Simulation summary

| compound | symmetry | functional | remark | magnetization M [μB per atom] |
|---|---|---|---|---|
| Tm₃N₂ | P3̄m1 | r²SCAN+rVV10 | 4f moments left out | 0.00 |